We ran scalar-relativistic ωB97M-V on an isolated pair of neutral Fe and Ba atoms (lowest electronic state found, relative to the separate atoms) (remark: not checked against measurements) and found that its interaction energy (0.7 Å apart) is 670.5 eV, its interaction energy (0.8 Å apart) is 404.5 eV, its interaction energy (0.9 Å apart) is 242.6 eV, its interaction energy (1 Å apart) is 146.8 eV, its interaction energy (1.1 Å apart) is 90.46 eV and its interaction energy (1.2 Å apart) is 56.39 eV.